DFT results

HfZrO4 (Pc), Al on Hf's site, polar orthorhombic phase, Hf and Zr in alternate (001) planes, charge -1, atom: Hf with 7 O at 2.01 to 2.29 Å, 3.7 Å from the defect; HSE06 ΔSCF on r2SCAN geometries (remark: such values missed their lab check, which had only other elements; the frozen core may make Hf's shifts 10 to 20% too large); Hf 4f binding energy shift with respect to the pristine bulk: -0.40 eV